Simulation summary

Within PET-MAD-S 1.6 (machine-learned potential), Ba₁₀As₃P₃ [#38] (remark: doubtful: the cell and its end members may not have kept one structure) is found to have an E_mix (ref. Ba₅As₃ and Ba₅P₃, both P63/mcm) of 2.608 meV atom⁻¹.